tetragonal Co4Pt5Zn (space group No. 123), iron on the platinum site (Fe(Pt)) (site 1 of 3), 10% Fe doping | r²SCAN | average DOS within approximately ±0.4 eV of the Fermi level: 0.671 states/eV per atom | spin polarization near E_F: -58.36 % | maximum atom-resolved spin moment: 3.069 μ_B
hexagonal CaLaPd4Ge2 (space group No. 187), (11-20) surface, t_film = 6.5 Å | HSE | work function φ: 3.5 eV
orthorhombic Rb2PdCl3I (space group No. 38) | r²SCAN | bulk modulus B: 12 GPa
In3GaP2Sb2 (space group Pm), neutral P vacancy (next to 2 Ga and 2 In), 32-atom cell | HSE | average DOS within approximately ±0.4 eV of the Fermi level: 0.132 states/eV per atom
trigonal Cr2PdTe6 (space group No. 162) | rVV10 | net spin moment: 0.6 μB per atom
orange HgI2 (space group No. 141), two-dimensional (2D) nanosheet, 1L nanosheet | HSE06+D3 | average distance from each atom to its closest neighbor: 2.818 Å | vertical distance between the top and bottom atoms: 6.633 Å | lattice constant a: 8.884 Å
triclinic Ni3Sn4 (space group No. 2) | r²SCAN | lattice constant a: 4.056 Å | length of lattice vector b: 5.203 Å | c lattice constant: 6.419 Å | ρ_calc: 8.712 g/cc | average distance from each atom to its closest neighbor: 2.585 Å | mean separation ⟨d⟩ between nickel and its 8 closest neighbors: 2.645 Å; vs measured: Ni3Sn4 (C2/m): density = 8.65 g/cm³ (298 K)
SrMg5P4 (space group P-3m1), (11-20) surface, 4.2 Å film | HSE | electron affinity (EA): 2.7 eV
Zn4S3Te (space group Amm2), neutral Zn interstitial, 32-atom cell, from the pure elements | r²SCAN+D3(BJ)-ATM+SOC | E_f: 2.6 eV
tetragonal ordered RbCl0.75Br0.25 (space group No. 139), tellurium on the chlorine site (Te(Cl)) (site 1 of 2), 1 of 15 replaced | MS1 (remark: doubtful: the run may have ended in a false, metastable or unconverged electronic or spin state) | theoretical widest band gap in the vicinity of the Fermi level: 3.614 eV | theoretical HOMO-LUMO gap: 0.000 eV
trigonal Mg2BeCd3Te6 (space group No. 156) | GGA-PBEsol | G_VRH: 13.90 GPa | isotropic Young's modulus in the Voigt–Reuss–Hill (VRH) scheme: 37.50 GPa | elastic stiffness coefficient c11: 60.48 GPa | elastic stiffness coefficient c12: 30.82 GPa
Sc7Cl12 (space group R-3), Al substituting for Sc (6-fold site), 1 in 14 | SevenNet-l3i5 (machine-learned potential) | substitution energy E_sub: 2.7 eV
orthorhombic WV2IrO8 (space group No. 44), scandium on the vanadium site (Sc(V)) (site 2 of 2), 1 of 6 replaced | GGA-PBEsol | substitution energy E_sub: -2.3 eV
triclinic Ba4NiPt7P12 (space group No. 2) | GGA-PBEsol | mixing enthalpy with respect to P21/c BaPt2P3 and P21/c BaNi2P3: 12.10 meV/atom
phi-AgIn2 (space group I4/mcm), Cd substituting for Ag, 25% Cd | WC | average DOS within approximately ±0.4 eV of the Fermi level: 0.394 states/eV per atom
Ag2HgSI2 (space group Cmc21), (100) surface, 20.3 Å film | vdW-DF3-opt2 (remark: doubtful: it includes the strain energy of another functional's geometry) | surface energy σ: 0.2 J/m^2
HfNb6Mo2, (001)-oriented film, ~9 Å thick, indexed on the ordered crystal's axes, outermost Nb replaced by Ta | MS-B86bl | work function φ: 3.6 eV
monoclinic SrLaCuTe3 (space group No. 11) | r²SCAN+D3(BJ)-ATM | E_form: -1.5 eV/atom
LaNb2Al4 (space group I4/mmm) | r²SCAN | average DOS within approximately ±0.4 eV of the Fermi level: 0.680 states/eV per atom
LiLa2SbO6 (space group P21/c), neutral Li vacancy, 40-atom cell | r²SCAN | total spin magnetic moment of the cell: 1 μ_B | maximum atom-resolved spin moment: 0.092 μ_B
tetragonal In2Se5 (space group No. 87) | r²SCAN | lattice constant a: 7.471 Å | c lattice constant: 7.045 Å
tetragonal TiPd3 (space group No. 139), (100) surface, t_film = 7.7 Å | DFT-LDA (remark: doubtful: it includes the strain energy of another functional's geometry) | surface energy σ: 2.4 J/m^2
MgLa3Al2 (space group P4/mmm), Ni substituting for Al, 1 in 8 | OFR2 (remark: doubtful: it includes the strain energy of another functional's geometry) | substitution energy E_sub: 0.5 eV
tetragonal Mn8Co (space group No. 139), (110) surface, t_film = 10.4 Å | SevenNet-0 (machine-learned potential) | surface energy σ: 2.2 J/m^2
clausthalite (PbSe), hafnium on the lead site (Hf(Pb)), 6.25% Hf doping | DFT-LDA (remark: doubtful: the moment doesn't fit the electron count, so bands are partly filled on this k-mesh) | theoretical widest band gap in the vicinity of the Fermi level: 0.672 eV | theoretical HOMO-LUMO gap: 0.000 eV; vs measured: undoped PbSe (cubic, Fm-3m): band gap = 0.27 eV (300 K)
AuZn5 (space group P21/m), (010) surface, 12.0 Å film | GGA-PBEsol | work function φ: 4.1 eV
tetragonal LaRhGa5 (space group No. 123), neutral boron at an interstitial site (B(i)), 28-atom supercell, elemental reference states | HSE (remark: doubtful: it includes the strain energy of another functional's geometry) | E_f: 0.9 eV
trigonal CoSeS (space group No. 156), two-dimensional (2D) nanosheet, 3-layer stack | r²SCAN+rVV10 | cleaving energy: 0.7 J/m^2
trigonal Pt3TeSSe4 (space group No. 143) | DFT-LDA | average DOS within approximately ±0.4 eV of the Fermi level: 0.276 states/eV per atom
triclinic Ti2Co3NiSiGe3 (space group No. 1) | PET-OMat-S (machine-learned potential) | E_form: -0.4 eV/atom
HfPo (space group P63/mmc), (11-20) surface, 7.4 Å film | r²SCAN+SOC | work function φ: 3.6 eV
orthorhombic ordered In0.875Al0.125P (space group No. 42), neutral oxygen at an interstitial site (O(i)), 32-atom supercell, elemental reference states | r²SCAN+rVV10 | E_f: -2.3 eV